Task: estimate the BLYP result for ordered Ba$_{0.5}$Sr$_{0.5}$Co$_2$O$_4$ (space group P$\bar{3}$, #147) (uniaxial strain ∥ [0001]: +3%, transverse dimensions constant).
Answer: magnetization M 0.00 μ_B/atom